DFT results

β-Si3N4(0001) with 6.0 F per nm² and 6.0 NH per nm², one impact of a neutral 25 eV Ar atom, incident along the normal, on a line that passes 0.15 Å from H 0.7 Å above the top and 0.52 Å from N 0.2 Å below the top, slab at 0 K, depths below the host's highest atom, negative above it by r2SCAN molecular dynamics (remark: one trajectory, not a mean) => total kinetic energy of the slab atoms after 1.2 fs 0.00 eV, total kinetic energy of the slab atoms after 7.1 fs 0.00 eV, total kinetic energy of the slab atoms after 13 fs 0.03 eV, total kinetic energy of the slab atoms after 19 fs 1.29 eV, total kinetic energy of the slab atoms after 26.7 fs 4.53 eV, total kinetic energy of the slab atoms after 27.6 fs 5.25 eV
Br-terminated Si(100)-(2×1) (one Br per dimer atom), one impact of a neutral 50 eV Ar atom, incident at 30° from the normal, on a line that passes 1.73 Å from Br 2.1 Å above the top and 1.54 Å from Si 1.2 Å below the top, slab at 0 K, depths below the host's highest atom, negative above it by r2SCAN molecular dynamics (remark: one trajectory, not a mean) => total kinetic energy of the slab atoms after 27.5 fs 3.64 eV, total kinetic energy of the slab atoms after 32.3 fs 5.41 eV, total kinetic energy of the slab atoms after 53.1 fs 16.96 eV, total kinetic energy of the slab atoms after 222 fs 14.38 eV, total kinetic energy of the slab atoms after 384 fs 9.08 eV, total kinetic energy of the slab atoms after 555 fs 6.95 eV
chlorine-terminated Si0.5Ge0.5 (100) in the 2×1 reconstruction with singly capped dimer atoms, one impact of a neutral 35 eV Ar atom, incident along the normal, aimed at a point 0.1 Å from the middle of the widest gap between the top atoms, on a line that passes 1.85 Å from Ge 1.2 Å below the top and 0.23 Å from Ge 2.5 Å below the top, slab at 0 K, depths below the host's highest atom, negative above it by r2SCAN molecular dynamics (remark: one trajectory, not a mean) => total kinetic energy of the slab atoms after 1 fs 0.00 eV, total kinetic energy of the slab atoms after 6 fs 0.00 eV, total kinetic energy of the slab atoms after 11 fs 0.00 eV, total kinetic energy of the slab atoms after 16 fs 0.01 eV, total kinetic energy of the slab atoms after 21.1 fs 0.06 eV, total kinetic energy of the slab atoms after 26.2 fs 0.13 eV
bare W(110), one impact of a neutral 50 eV Ar atom, incident at 55° from the normal, on a line that passes 1.28 Å from W at the top and 1.59 Å from W at the top, slab at 0 K, depths below the host's highest atom, negative above it by r2SCAN molecular dynamics (remark: one trajectory, not a mean) => total kinetic energy of the slab atoms after 0.8 fs 0.00 eV, total kinetic energy of the slab atoms after 5 fs 0.00 eV, total kinetic energy of the slab atoms after 9.2 fs 0.00 eV, total kinetic energy of the slab atoms after 13.4 fs 0.00 eV, total kinetic energy of the slab atoms after 17.6 fs 0.00 eV, total kinetic energy of the slab atoms after 21.8 fs 0.00 eV
a-SiO2 with surface Si–CH3 groups (4.1 nm⁻²), one impact of a neutral 50 eV Ar atom, incident along the normal, on a line that passes 0.98 Å from H 1.2 Å above the top and 1.54 Å from H 1.4 Å above the top, slab at 0 K, depths below the host's highest atom, negative above it by r2SCAN molecular dynamics (remark: the total energy wasn't well conserved; one trajectory, not a mean; a learned potential made the glass) => total kinetic energy of the slab atoms after 310.5 fs 13.62 eV
HfO2(-111) (monoclinic, clean surface), one impact of a neutral 50 eV Xe atom, incident along the normal, aimed at a point 0.1 Å from the highest Hf atom, on a line that passes 1.69 Å from O at the top and 0.10 Å from Hf 0.9 Å below the top, slab at 0 K, depths below the host's highest atom, negative above it by r2SCAN molecular dynamics (remark: one trajectory, not a mean) => total kinetic energy of the slab atoms after 1.3 fs 0.00 eV, total kinetic energy of the slab atoms after 8.9 fs 0.00 eV, total kinetic energy of the slab atoms after 16.5 fs 0.00 eV, total kinetic energy of the slab atoms after 24.1 fs 0.04 eV, total kinetic energy of the slab atoms after 31.9 fs 0.38 eV, total kinetic energy of the slab atoms after 41.3 fs 9.90 eV